1. Sr₅Pd₂Zn₅ (C2/m): DFT-r2SCAN imaginary part of the interband dielectric function at 0.5 eV 73, imaginary part of the interband dielectric function at 0.75 eV 59, imaginary part of the interband dielectric function at 1 eV 35, imaginary part of the interband dielectric function at 1.25 eV 21, imaginary part of the interband dielectric function at 1.5 eV 15, imaginary part of the interband dielectric function at 2 eV 9.5
2. ScMgAl₂ (Cmcm): DFT-r2SCAN imaginary part of the interband dielectric function at 0.5 eV 46, imaginary part of the interband dielectric function at 0.75 eV 32, imaginary part of the interband dielectric function at 1 eV 38, imaginary part of the interband dielectric function at 1.25 eV 27, imaginary part of the interband dielectric function at 1.5 eV 25, imaginary part of the interband dielectric function at 2 eV 26
3. Ni₂IrTe₄ (C2/m): DFT-r2SCAN imaginary part of the interband dielectric function at 3 eV 11, imaginary part of the interband dielectric function at 5 eV 7.6
4. Zr₅Ge₂Bi₂ (Cmce): DFT-r2SCAN imaginary part of the interband dielectric function at 0.5 eV 59, imaginary part of the interband dielectric function at 0.75 eV 44, imaginary part of the interband dielectric function at 1 eV 37, imaginary part of the interband dielectric function at 1.25 eV 26, imaginary part of the interband dielectric function at 1.5 eV 20, imaginary part of the interband dielectric function at 2 eV 15
5. RhSn₃ (Cmce): DFT-r2SCAN imaginary part of the interband dielectric function at 3 eV 19, imaginary part of the interband dielectric function at 5 eV 8.9
6. V2WRu9 (R3m): DFT-r2SCAN imaginary part of the interband dielectric function at 0.5 eV 167, imaginary part of the interband dielectric function at 0.75 eV 102, imaginary part of the interband dielectric function at 1 eV 77, imaginary part of the interband dielectric function at 1.25 eV 59, imaginary part of the interband dielectric function at 1.5 eV 51, imaginary part of the interband dielectric function at 2 eV 46
7. Nd₃Tl₅ (Cmcm): DFT-r2SCAN imaginary part of the interband dielectric function at 0.5 eV 60, imaginary part of the interband dielectric function at 0.75 eV 45, imaginary part of the interband dielectric function at 1 eV 41, imaginary part of the interband dielectric function at 1.25 eV 31, imaginary part of the interband dielectric function at 1.5 eV 27, imaginary part of the interband dielectric function at 2 eV 21
8. MnRhIr₂ (P4/mmm): DFT-r2SCAN imaginary part of the interband dielectric function at 3 eV 20, imaginary part of the interband dielectric function at 5 eV 5.6
9. Ba₆PSe₂Cl₃ (C2/m): r2SCAN+rVV10 imaginary part of the interband dielectric function at 3 eV 1.7, imaginary part of the interband dielectric function at 5 eV 2.8
10. Ba₅SnCl₅ (C2/m): r2SCAN+rVV10 imaginary part of the interband dielectric function at 0.5 eV 6.7, imaginary part of the interband dielectric function at 0.75 eV 2.9, imaginary part of the interband dielectric function at 1 eV 2.3, imaginary part of the interband dielectric function at 1.25 eV 3.4, imaginary part of the interband dielectric function at 1.5 eV 4.2, imaginary part of the interband dielectric function at 2 eV 3.7
11. Lu₅Si₃C (P6₃/mcm): DFT-r2SCAN imaginary part of the interband dielectric function at 3 eV 12, imaginary part of the interband dielectric function at 5 eV 7.8
12. Ti2InC (R3m): DFT-r2SCAN imaginary part of the interband dielectric function at 0.5 eV 40, imaginary part of the interband dielectric function at 0.75 eV 42, imaginary part of the interband dielectric function at 1 eV 29, imaginary part of the interband dielectric function at 1.25 eV 22, imaginary part of the interband dielectric function at 1.5 eV 18, imaginary part of the interband dielectric function at 2 eV 18
13. La₂Ni₄InSi₃ (P-4m2): DFT-r2SCAN imaginary part of the interband dielectric function at 0.5 eV 77, imaginary part of the interband dielectric function at 0.75 eV 34, imaginary part of the interband dielectric function at 1 eV 21, imaginary part of the interband dielectric function at 1.25 eV 16, imaginary part of the interband dielectric function at 1.5 eV 15, imaginary part of the interband dielectric function at 2 eV 13
14. LaYAg₃ (Cmcm): DFT-r2SCAN imaginary part of the interband dielectric function at 3 eV 5.4, imaginary part of the interband dielectric function at 5 eV 5.3
15. NiPdGe₂ (Pmc2₁): DFT-r2SCAN imaginary part of the interband dielectric function at 3 eV 14, imaginary part of the interband dielectric function at 5 eV 10
16. YPt₂Al₃ (P6/mmm): DFT-r2SCAN imaginary part of the interband dielectric function at 0.5 eV 98, imaginary part of the interband dielectric function at 0.75 eV 57, imaginary part of the interband dielectric function at 1 eV 32, imaginary part of the interband dielectric function at 1.25 eV 26, imaginary part of the interband dielectric function at 1.5 eV 20, imaginary part of the interband dielectric function at 2 eV 12
17. Cr4InAlC2 (P-6m2): DFT-r2SCAN imaginary part of the interband dielectric function at 3 eV 16, imaginary part of the interband dielectric function at 5 eV 13
18. YbCo₂Al₈ (Pbam): DFT-r2SCAN imaginary part of the interband dielectric function at 0.5 eV 54, imaginary part of the interband dielectric function at 0.75 eV 38, imaginary part of the interband dielectric function at 1 eV 32, imaginary part of the interband dielectric function at 1.25 eV 32, imaginary part of the interband dielectric function at 1.5 eV 29, imaginary part of the interband dielectric function at 2 eV 25
19. Hf₃ZrSn₂C₂ (P3m1): DFT-r2SCAN imaginary part of the interband dielectric function at 0.5 eV 21, imaginary part of the interband dielectric function at 0.75 eV 25, imaginary part of the interband dielectric function at 1 eV 22, imaginary part of the interband dielectric function at 1.25 eV 19, imaginary part of the interband dielectric function at 1.5 eV 17, imaginary part of the interband dielectric function at 2 eV 16
20. IrPt₃Zn₄ (P4/mmm): DFT-r2SCAN imaginary part of the interband dielectric function at 3 eV 11, imaginary part of the interband dielectric function at 5 eV 6.3
21. MgIn₂Sn (P4/mmm): DFT-r2SCAN imaginary part of the interband dielectric function at 0.5 eV 97, imaginary part of the interband dielectric function at 0.75 eV 68, imaginary part of the interband dielectric function at 1 eV 85, imaginary part of the interband dielectric function at 1.25 eV 43, imaginary part of the interband dielectric function at 1.5 eV 28, imaginary part of the interband dielectric function at 2 eV 21
22. Pd3Te2Se2 (C2/m): DFT-r2SCAN imaginary part of the interband dielectric function at 0.5 eV 74, imaginary part of the interband dielectric function at 0.75 eV 70, imaginary part of the interband dielectric function at 1 eV 56, imaginary part of the interband dielectric function at 1.25 eV 46, imaginary part of the interband dielectric function at 1.5 eV 34, imaginary part of the interband dielectric function at 2 eV 16
23. CeZnGeO (P4/nmm): DFT-r2SCAN imaginary part of the interband dielectric function at 3 eV 5.4, imaginary part of the interband dielectric function at 5 eV 11
24. La₂Pt₃AuSn₄ (P-4m2): DFT-r2SCAN imaginary part of the interband dielectric function at 0.5 eV 50, imaginary part of the interband dielectric function at 0.75 eV 27, imaginary part of the interband dielectric function at 1 eV 22, imaginary part of the interband dielectric function at 1.25 eV 18, imaginary part of the interband dielectric function at 1.5 eV 19, imaginary part of the interband dielectric function at 2 eV 16
25. NiCu₃ (Cmmm): DFT-r2SCAN imaginary part of the interband dielectric function at 0.5 eV 41, imaginary part of the interband dielectric function at 0.75 eV 42, imaginary part of the interband dielectric function at 1 eV 43, imaginary part of the interband dielectric function at 1.25 eV 35, imaginary part of the interband dielectric function at 1.5 eV 28, imaginary part of the interband dielectric function at 2 eV 17
26. Ba2LaPdO6 (Fm-3m): DFT-r2SCAN imaginary part of the interband dielectric function at 3 eV 3.8, imaginary part of the interband dielectric function at 5 eV 2.7
27. Hf₂PdP₂ (P6₃/mmc): DFT-r2SCAN imaginary part of the interband dielectric function at 0.5 eV 44, imaginary part of the interband dielectric function at 0.75 eV 37, imaginary part of the interband dielectric function at 1 eV 33, imaginary part of the interband dielectric function at 1.25 eV 30, imaginary part of the interband dielectric function at 1.5 eV 27, imaginary part of the interband dielectric function at 2 eV 19
28. GaAl₄ (R-3m): DFT-r2SCAN imaginary part of the interband dielectric function at 0.5 eV 228, imaginary part of the interband dielectric function at 0.75 eV 80, imaginary part of the interband dielectric function at 1 eV 35, imaginary part of the interband dielectric function at 1.25 eV 22, imaginary part of the interband dielectric function at 1.5 eV 34, imaginary part of the interband dielectric function at 2 eV 26
29. Y6In5Sn (Immm): DFT-r2SCAN imaginary part of the interband dielectric function at 0.5 eV 28, imaginary part of the interband dielectric function at 0.75 eV 29, imaginary part of the interband dielectric function at 1 eV 41, imaginary part of the interband dielectric function at 1.25 eV 40, imaginary part of the interband dielectric function at 1.5 eV 31, imaginary part of the interband dielectric function at 2 eV 23
30. YPd5Al2 (I4/mmm): DFT-r2SCAN imaginary part of the interband dielectric function at 0.5 eV 41, imaginary part of the interband dielectric function at 0.75 eV 23, imaginary part of the interband dielectric function at 1 eV 23, imaginary part of the interband dielectric function at 1.25 eV 23, imaginary part of the interband dielectric function at 1.5 eV 31, imaginary part of the interband dielectric function at 2 eV 15
31. PdCuGa4 (I4/mcm): DFT-r2SCAN imaginary part of the interband dielectric function at 0.5 eV 91, imaginary part of the interband dielectric function at 0.75 eV 69, imaginary part of the interband dielectric function at 1 eV 44, imaginary part of the interband dielectric function at 1.25 eV 35, imaginary part of the interband dielectric function at 1.5 eV 26, imaginary part of the interband dielectric function at 2 eV 18
32. VFeRu (P-3m1): DFT-r2SCAN imaginary part of the interband dielectric function at 0.5 eV 127, imaginary part of the interband dielectric function at 0.75 eV 48, imaginary part of the interband dielectric function at 1 eV 37, imaginary part of the interband dielectric function at 1.25 eV 40, imaginary part of the interband dielectric function at 1.5 eV 36, imaginary part of the interband dielectric function at 2 eV 32